Computed values

Within optB88-vdW//r2SCAN+rVV10, the reaction RuCp2 → C10H9Ru* + H* (by C-H scission; RuCp2 = bis(cyclopentadienyl)ruthenium) at a full inhibitor layer of pyridine (bound by pyridine → pyridine*; 2.5 per nm²), less one molecule per cell, on bare Ru(0001) surface (supercell area of 1.57 nm²) (remark: not checked against measurements) is found to have an energy of the adsorbed products relative to the separated reactants of -1.05 eV.